Crystal; Case; Functional; Remark; Result
pristine molybdenum (110) substrate; "Cl atom (in Cl2Nb; bonded to Nb, and to Mo of the surface; one of 2 alike) of reacted NbCl5 (split into Cl2Nb (on Mo) and 3 × Cl (on Mo)), 0.89 nm⁻² coverage"; r²SCAN on r²SCAN+rVV10 geometries; other products may be lower; "Q_Bader of Cl (ground state) -0.64 e; net Bader charge of the core-ionized chlorine atom, core-hole charge included -0.07 e; ΔN_Bader of the adsorbate (core-hole state minus ground state, overestimates charge transfer) 0.74; range (max − min) of Cl 2p3/2 shifts over like atoms in the initial-state approximation 0.09 eV"
one additional Cl atom incorporated in an amorphous Ta50N32O18 matrix; in one cell, at the most stable site, with nearby atoms Ta 2.45, Ta 2.47, Ta 2.60, O 2.68, O 2.70, O 2.79, O 2.80 Å away; DFT-r2SCAN; "a most stable site has a host atom moved to another place, and a lower one may have been missed; a learned potential made the glass"; "q_Bader(Cl) -0.62 e; Cl partial volume (approx.) 12.4 Å³; max. displacement u_max of the host atoms (reached by O) 4.23 Å"